one Cl atom on free-standing graphene with a divacancy whose 4 rim atoms are replaced by N, where it lands / r2SCAN+rVV10 (remark: within the noise) / guest harmonic frequency ω (mode 2 in descending order, sheet held rigid) 88 cm-1 / 3rd highest harmonic wavenumber of the guest with the sheet frozen 59 cm-1